First-principles data

Q: What does r2SCAN give for a Ga atom (bonded to 4 O; 2.72 Å from the defect) at interstitial H (charge -1; as H on metal; nearest metals Ga at 1.6 Å, Ga at 2.7 Å, Ga at 2.9 Å, Zn at 3.2 Å and Zn at 3.4 Å) in amorphous mixed oxide of indium, gallium and zinc in the atomic proportions 1:2:1 (remark: not checked against measurements; a learned potential made the glass; usually not the lowest form at this charge; without the cell's charged background, about 0.2 eV higher per unit of positive charge; with the core hole its sign may differ)?
A: The initial-state Ga 1s binding-energy shift (relative to its element's mean in the defect-free film) is 0.13 eV and the initial-state Ga 1s binding-energy shift (relative to the same atom without the defect) is 0.04 eV.